Calculated properties

With LDA, we obtain for Ag₂Cd₂CaBa [P-3m1] (constrained to the BaCaAu₂Ag₂ lattice) a theoretical bandgap of 0.00 eV.
With LDA, we obtain for InGaAl2N4 [Amm2] (-1.5% biaxial strain in the (001) plane, other dimensions held) a theoretical E_g (direct) of 1.843 eV.
With r²SCAN, we obtain for Ce2N2Se [P-3m1] (-3% biaxial strain in the (0001) plane, other dimensions held) (remark: without LO-TO splitting) a highest phonon wavenumber at q = 0 (without LO–TO splitting) of 462 1/cm.
Calculations on MnHfF6 [P-1] with GGA-PBEsol yield a G_VRH of 23.92 GPa, a polycrystalline Young's modulus (Hill) of 58.37 GPa, a maximum zone-centre vibrational frequency of the computational cell of 640.8 1/cm, a largest local magnetic moment (spin contribution) of 4.369 Bohr magnetons, a VRH Poisson's ratio of 0.220 and a polycrystalline longitudinal sound velocity of 3.984 km s⁻¹.
Calculations on Zn₂SSe [R3m] (under biaxial strain of +2% in the (0001) plane) with Stillinger-Weber (force field) yield a volume of 21.9 Å³/atom.
Calculations on PdTi₂Te₃Se₃ [R3] with r²SCAN (remark: doubtful: it includes the strain energy of another functional's geometry) yield a formation energy from the elements of -0.80 eV/atom.
With r²SCAN, we obtain for PbCa₄Te₅ [I4/mmm] (under 0.5 GPa pressure) a volume of 32.7 Å³/atom.
Calculations on GeTe₃ [P4/mmm] with r²SCAN yield a formation energy from the elements of 0.10 eV/atom.
With GGA-PBEsol, we obtain for NbTa₃As₄S₄ [Pm] a volume of 17.4 Å³/atom.
With r²SCAN, we obtain for ZnMg₄Se₅ [R3m] (under 3 GPa pressure) a volume of 24.3 Å³/atom.
With HSEsol, we obtain for Ta3Rh [Fm-3m] a theoretical bandgap of 0.00 eV. In the lab, Ta3Rh (A15, Pm-3n) shows a band gap of 0 eV (a metal, no gap).
With mBJ, we obtain for Al₂CuAsSe₂ [I-4m2] a hole effective mass (harmonic mean over directions) of 0.631 m_0.